Simulation summary

Task: estimate the r²SCAN with the gap of HSE06, with independent particles result for Sr3LuIrO6 (space group R-3c, #167).
Answer: film extinction coefficient at 248 nm 0.29 and film RI at 248 nm 2.24

Q: What does r²SCAN+U with the gap of HSE06, with independent particles give for NiFeNbO4F2 (space group Pm, #6)?
A: The film extinction coefficient at 248 nm is 0.76 and the film RI at 248 nm is 2.47.

Task: estimate the r²SCAN, with independent particles result for W2MnB2 (space group P4/mbm, #127).
Answer: film extinction coefficient at 248 nm 2.45 and film RI at 248 nm 2.52

Task: estimate the r²SCAN, with independent particles result for Ti6VO12 (space group R-3).
Answer: film extinction coefficient at 248 nm 0.79 and film RI at 248 nm 2.81